LiNbO2S (Cc), +1.5% biaxial strain in the (001) plane / HSE06@PBE / calculated smallest direct gap: 1.911 eV
MgAgP (#62), under biaxial strain of +3% in the (001) plane / CHGNet 0.3.0+D3(BJ) (machine-learned potential) / strain energy: 5.761 meV per atom / mean in-plane normal stress in the tension-positive convention: 2.399 GPa
HfMoCN (#156), under biaxial strain of -1% in the (0001) plane / GGA-PBEsol / mean density of states in a window of roughly ±0.2 eV centred on E$_{F}$: 0.358 states/eV per atom / average band velocity magnitude at E$_{F}$: 3.585 10⁵ m/s / strain energy: 5.115 meV per atom / mean in-plane normal stress in the tension-positive convention: -7.114 GPa
Zr2CoNiSi4 (Pm), -0.75% biaxial strain in the (001) plane / GGA-PBEsol / volume per atom: 14.5 Å^3/atom
CdHgS2 (P-4m2) / PET-OMat-S (machine-learned potential) / compression modulus: 51 GPa
CrTiCN (R3m) / LDA / calculated bandgap: 0.00 eV
TaIrAl$_{2}$ (#119), +2.4% strain applied along the [110] axis / revTPSS (remark: doubtful: it includes the strain energy of another functional's geometry) / strain energy: 6.592 meV per atom
Ge3Si5 (Cm), +3% uniaxial strain along [100] / Tersoff (force field) / strain energy: 9.241 meV per atom / σ$_{uniaxial}$ (tensile > 0): 4.670 GPa
IrCoSi$_{2}$ (#31) / r²SCAN / ΔE$_{f}$: -0.56 eV atom⁻¹
diamond (C) / GGA-PBEsol / Voigt–Reuss–Hill shear modulus: 526.0 GPa / aggregate Young's modulus Y (VRH): 1136 GPa / E − E(R$\bar{3}$): -796.0 meV per atom / isotropic Poisson ratio (VRH): 0.080 / empirically estimated Vickers hardness: 79.43 GPa; vs measured: shear modulus = 540 GPa (diamond), Young's modulus = 1200 GPa (diamond, approximate value), Poisson's ratio = 0.07 (diamond, CVD), Knoop hardness = 7000 kgf/mm² (diamond, natural)
In8Se7S (Pm) / r2SCAN+D3(BJ) / conduction-band effective mass: 0.13 m₀
Hf$_{3}$Ti$_{2}$MoN$_{6}$ (#6), under biaxial strain of -0.8% in the (010) plane / GGA-PBEsol / calculated bandgap: 0.00 eV
ordered Hf$_{0.75}$Zr$_{0.25}$O$_{2}$ (#38), +1.6% strain applied along the [100] axis / GGA-PBEsol / strain energy: 2.034 meV per atom / σ$_{uniaxial}$ (tensile > 0): 3.810 GPa
RhCo (#187) / SevenNet-l3i5 (machine-learned potential) / elastic constant C$_{44}$: 67.85 GPa
BaSrTi2O6 (Fm-3m), +1.5% uniaxial strain along [111] / rigid-ion Morse (force field) / frequency of the lowest Γ-point optical mode (negative values denote imaginary frequencies): 124.0 1/cm
Si2As3PO14 (P1) / MACE-MPA-0 (machine-learned potential) / ΔE$_{f}$: -1.81 eV atom⁻¹
In$_{2}$GaN$_{3}$ (#8) / GFN1-xTB (tight binding) / θ$_{D}$ from elastic constants: 319.8 K
W$_{3}$MoS$_{4}$Se$_{4}$ (#8), under biaxial strain of +0.8% in the (100) plane / PBE+D3(BJ) (remark: doubtful) / conduction-band effective mass: 0.58 m₀
ordered Cd$_{0.5}$Zn$_{0.5}$S (#115), +1% strain applied along the [110] axis / GGA-PBEsol / orientationally averaged effective hole mass (harmonic average): 0.328 m₀ / strain energy: 0.232 meV per atom / σ$_{uniaxial}$ (tensile > 0): 0.345 GPa
AlGa3Bi4 (P-43m) / GGA-PBEsol / ΔE$_{f}$: 0.07 eV atom⁻¹
TiTaGe$_{2}$Si$_{2}$ (#22), uniaxial [100] strain of -2.25%, laterally clamped / GGA-PBEsol / mean density of states in a window of roughly ±0.2 eV centred on E$_{F}$: 0.272 states/eV per atom / strain energy: 8.733 meV per atom / σ$_{uniaxial}$ (tensile > 0): -8.369 GPa
TaNbV2N4 (Pmm2), +3% biaxial strain in the (001) plane, other dimensions held / PET-OMat-S (machine-learned potential) / strain energy: 44.25 meV per atom / mean in-plane normal stress in the tension-positive convention: 22.36 GPa
ordered W$_{0.5}$Mo$_{0.5}$O$_{3}$ (#25), pressurized to 20 GPa / GGA-PBE / volumetric strain: -10.25 %
HfSSe (P3m1), -0.5% biaxial strain in the (0001) plane / LDA / strain energy: 0.574 meV per atom / mean in-plane normal stress in the tension-positive convention: -0.861 GPa
Ti$_{3}$SeS$_{2}$ (#8), -1.6% strain applied along the [100] axis / GGA-PBEsol / d$_{max}$ from S to its first coordination shell: 2.515 Å / average lateral strain: 0.331 %
In4P3As (Cm) / r²SCAN (remark: doubtful: it includes the strain energy of another functional's geometry) / ΔE$_{f}$: -0.38 eV atom⁻¹
TiGeSe$_{4}$ (#10) / GGA-PBE (remark: doubtful: it includes the strain energy of another functional's geometry) / ΔE$_{f}$: -0.59 eV atom⁻¹
In2CrO6 (P-31m), +3% uniaxial strain along [0001] / MACE-MPA-0+D3(BJ) (machine-learned potential) / frequency of the lowest Γ-point optical mode (negative values denote imaginary frequencies): 51.10 1/cm
Pt$_{3}$CoSi$_{4}$ (#6) / PET-OMat-S (machine-learned potential) (remark: without LO-TO splitting) / highest-frequency Γ mode without LO–TO splitting: 441 1/cm
CuCd$_{3}$Zn$_{2}$O$_{6}$ (#156) / LDA / calculated bandgap: 0.00 eV
TaNb$_{2}$WO$_{8}$ (#35) / r²SCAN / volume per atom: 11.6 Å^3/atom
β-Si3N4 (P63/m), -1.5% biaxial strain in the (0001) plane / GFN1-xTB (tight binding) / conduction-band effective mass: 1.35 m₀; vs measured: Si3N4 (amorphous): electron mass = 0.5 m_e (film, approximate value)